ZrIn6 (Fm-3m, no. 225), neutral interstitial He (He_i), 28-atom supercell, In-rich conditions by r2SCAN => formation energy 0.3 eV
TlCuZrSe3 (Cmcm, no. 63), neutral Zr on the Tl site (ZrTl), relative to the pure elements, supercell of 36 atoms by HSE06 (remark: doubtful: it includes the strain energy of another functional's geometry) => formation energy 0.2 eV